Compound	Space group	System	Method	Remark	Result
monoclinic HfO2	-	substitutional W impurity at the Hf site complexed with a H interstitial defect, spin-polarized, total moment 1 μB at charge state +2 and 2 μB at charge state +1, not the lowest-energy structure but a metastable one at charge state +1	DD-r²SCAN	the pair isn't bound at some charges; such barriers missed their lab check, and real ones can be far lower	Marcus barrier height for electron trapping at the defect with charge +2 0.95 eV
anatase TiO2	I41/amd	vacancy of Ti, net spin 1 μB at charge -1 and 0 μB at charge -2, in a metastable form at charge -2	r2SCAN meta-GGA	one charge is never the lowest (negative U); the host also self-traps holes; such barriers missed their lab check, and real ones can be far lower	Eb (Marcus), hole capture, q = -2 0.01 eV